low-density a-InGaZnO4 model with ρ = 4.75 g·cm⁻³, In atom (bonded to 4 O; to 5 O without the defect; 2.37 Å from the defect) at an O vacancy holding one H (charge +1; as H on metal; the missing O was bonded to 2 In and 1 Ga; nearest metals Ga at 1.7 Å, In at 2.0 Å, In at 2.4 Å, Ga at 3.3 Å and Zn at 3.8 Å) by HSE06 on r2SCAN geometries (remark: such values missed their lab check, which had only other elements; a learned potential made the glass) → ¹¹⁵In nuclear quadrupole coupling constant (C_Q) -436 MHz